Mg2Co3Cu3C2 in P-4m2
functional: r2SCAN meta-GGA
density of states within about 0.2 eV of the Fermi energy: 0.541 states/eV per atom

ordered Mg0.5Zn0.5O in Pmn2_1
functional: DFT (PBE)
V/N: 12.3 Å³ per atom

Si3As4 in I-43d
functional: DFT-LDA
remark: without LO-TO splitting
highest phonon wavenumber at q = 0 (without LO–TO splitting): 392 1/cm

ScInO3 in R3c
functional: r²SCAN+D3(BJ)-ATM
computed smallest direct gap: 3.546 eV

K2SeBr6 in Fm-3m, at 2 GPa
functional: MACE-MPA-0 (machine-learned potential)
remark: without LO-TO splitting
highest phonon wavenumber at q = 0 (without LO–TO splitting): 211 1/cm

Sc2Ru3Cu3C2 in Pmmm
functional: PET-MAD-S 1.6 (machine-learned potential)
K_0: 173 GPa

ordered Hg0.5Zn0.5S0.75Se0.25 in P3m1
functional: DFT-LDA
remark: doubtful: it includes the strain energy of another functional's geometry
E_f: -0.51 eV/atom

Cs2PdI6 in I4/mmm, +0.5% biaxial strain in the (001) plane
functional: MACE-MPA-0 (machine-learned potential)
E_strain: 0.176 meV/atom
⟨σ_∥⟩ (tension positive): 0.122 GPa